alpha-FeSi2, -0.8% biaxial strain in the (001) plane
functional: DFT (LDA)
electronic DOS in a window of about ±0.2 eV centered on the Fermi energy: 0.382 states/eV per atom
⟨vF⟩: 2.594 10⁵ m/s
energy difference ΔE with respect to the unstrained lattice: 2.095 meV atom⁻¹
average of the two in-plane principal stresses (tension taken as positive): -3.469 GPa

Cd3SnS4 (cadmium tin sulfide) (space group P4/mmm, no. 123)
functional: DFT-r2SCAN
electronic DOS in a window of about ±0.2 eV centered on the Fermi energy: 0.099 states/eV per atom

Ba2Ag2SnAs (space group P-6m2)
functional: AM05
electronic DOS in a window of about ±0.2 eV centered on the Fermi energy: 0.574 states/eV per atom

Y-Ti-Hf-Ir compound YTiHfIr2 (space group I-4m2, no. 119)
functional: DFT-HSE06
electronic DOS in a window of about ±0.2 eV centered on the Fermi energy: 0.757 states/eV per atom